First-principles data

formula  space group  case  theory  remark  result
reaction Ni(EtCp)2* → Ni(EtCp)* + (EtCp)* on Al/Ni-terminated NiAl(110) precovered with 11.0 H per nm²  -  1.64 nm² cell  optB88-vdW//rev-vdW-DF2  the same calculation in rev-vdW-DF2 missed its lab check on clean surfaces' barriers  activation barrier relative to the adsorbed reactant 0.60 eV
clean Ir(111)  -  ordered monolayer of the alcohol C8H18O (R-OH → RO* + ½ H2, R = octyl), 4.49 molecules per nm², 2 per cell  optB88-vdW on rev-vdW-DF2 geometries  not checked against measurements; a thicker slab probably binds a little more strongly  ΔE$_{rxn}$ per molecule (vs uncoated surface + gas, negative if favourable) -0.88 eV
WC  P-6m2, #187  Cr diffusing by the vacancy mechanism, on W's site, paired with a vacancy of W  optB86b-vdW on r2SCAN geometries  not checked against measurements; activation energies built on it missed their lab check  E$_m$ in the (001) plane 3.82 eV; upper bound on the barrier to 3D long-range migration, E$_m$ 4.14 eV; E$_{saddle}$,max (solute hops) − E$_{min}$ (solute–vacancy pair) 3.11 eV
amorphous ternary oxide containing gallium and zinc in a mole ratio of 2 to 1  -  O atom (neighbours Ga at 1.83 Å (which has 4 O), Ga at 1.94 Å (5 O), Ga at 1.95 Å (4 O); 2.88 Å from the defect) at interstitial H (charge -1; as H on metal; nearest metals Ga at 1.6 Å, Zn at 2.5 Å, Zn at 3.0 Å, Zn at 3.1 Å and Zn at 3.2 Å)  LAK ΔSCF on r2SCAN geometries  not checked against measurements; a learned potential made the glass; usually not the lowest form at this charge; without the cell's charged background, about 0.2 eV higher per unit of positive charge  O 1s core-level shift (CLS) from the mean O binding energy in the pristine film -0.49 eV